Simulation summary

HgZnSeTe (I212121), at 8 GPa by PBE0-1/3 → lowest optical-branch frequency at the BZ center (negative for an imaginary mode) 11.71 1/cm
SrIrGe2 (R-3m), +0.75% biaxial strain in the (0001) plane by DFT-PBEsol → length of lattice vector a 4.203 angstrom, c lattice constant 16.31 angstrom, density ρ 8.485 g/cm^3, average nearest-neighbor distance ⟨d_NN⟩ 2.687 angstrom, shortest Sr–X distance (X in the first shell) 3.114 angstrom, longest Sr–neighbour distance in the first coordination sphere 3.114 angstrom
YBiO2Se (I4mm) by DFT-r2SCAN → computed band gap 2.01 eV
zirconium tin oxide ZrSn2O6 (P-31m) by DFT-r2SCAN → formation enthalpy -2.40 eV/atom